formula; case; theory; remark; segregation energy relative to a substitutional site in bulk CuAl2 (negative = favorable segregation) [eV]
Pd_Cu at the (211) twin boundary in θ-CuAl2; solute on the roomiest Cu site, 0.74 nm² of boundary per solute atom; DFT (r2SCAN); not checked against measurements; -0.12